Ga5AlN6 (space group R3) by GFN1-xTB (tight binding) (remark: without LO-TO splitting) => maximum zone-center phonon frequency (no LO-TO splitting) 500 1/cm
SnCuO2 (space group P4/nmm) by PW91 => density of states N(E) averaged over approximately EF ± 0.2 eV 0.377 states/eV per atom